Calculated properties

## baddeleyite (ZrO2), zirconium–oxygen divacancy (V_Zr–V_O), charge -1, spin 1/2, on the O site with 3 Zr at a mean 2.09 Å, about C1 symmetry, nucleus: Zr with 7 O at 2.05 to 2.27 Å, 4.63 Å from the atom with the most spin
PBEsol on HSE06 geometries results
remark: this charge is never the stable one; the isotropic part lacks core polarization
axial hyperfine parameter b of ⁹¹Zr (defined by A∥ = a + 2b): -1.22 MHz